First-principles data

## intermetallic TiNb2Pt (space group P42/mmc), neutral Ti vacancy, 32-site supercell
r²SCAN results
mean outward shift of the defect site's first shell of neighbours: -0.026 Å
largest shift of a host atom: 0.243 Å

## Cd2HgSeTe2 (space group Cmc21), substitutional Ga impurity at the Cd site, 8.33% Ga doping
HSE results
calculated widest gap near the Fermi level: 0.785 eV
calculated gap between filled and empty levels: 0.000 eV

## intermetallic Mg6AuZn (space group I4/mmm), (1 0 0) surface plane, 6.8-Å-thick slab
MACE-MPA-0 (machine-learned potential) results
surface energy: 0.68 J/m²

## Ra2CaSeO6 (space group Fm-3m), (1 1 0) surface plane, 8.8-Å-thick slab
GGA-PBEsol results
ionization potential: 5.02 eV

## intermetallic RhCo (space group P-3m1), (10-10) surface plane, 9.0-Å-thick slab
SOGGA results
density of states within about 0.2 eV of the Fermi level: 1.447 states/eV per atom
spin polarisation near the Fermi level: -25.03 %
largest spin moment on one atom: 1.854 μB

## intermetallic Sr2MgSn (space group Fm-3m), (1 1 0) surface plane, 14.2-Å-thick slab
HSE results
calculated band gap: 0.00 eV

## Hf5Ge3 (hafnium germanide) (space group P63/mcm), substitutional Cr impurity at the Ge site, 1 of 12 replaced
GGA-PBEsol results
density of states within about 0.4 eV of the Fermi level: 0.586 states/eV per atom

## ZnWF6 (space group R-3), Fe substituting for W, 1 in 4
r²SCAN results
density of states within about 0.4 eV of the Fermi level: 0.311 states/eV per atom
spin polarisation near the Fermi level: 46.66 %
net spin moment of the cell: 9.999 μB
largest spin moment on one atom: 4.199 μB

## SrScAs (strontium scandium arsenide) (space group P4/nmm), (1 0 0) surface plane, 10.6-Å-thick slab
r2SCAN+SOC results
density of states within about 0.2 eV of the Fermi level: 0.756 states/eV per atom

## YAlCO (space group P63mc), substitutional N impurity at the C site, 1 of 8 replaced
HSE results
calculated widest gap near the Fermi level: 1.830 eV
calculated gap between filled and empty levels: 0.000 eV

## Ca2RhIn3 (space group P63/mmc)
GAM results
remark: doubtful: it includes the strain energy of another functional's geometry
energy of formation: -0.24 eV per atom

## La5Ag2Sb (lanthanum silver antimonide) (space group I4/mcm)
r²SCAN results
density of states within about 0.4 eV of the Fermi level: 1.194 states/eV per atom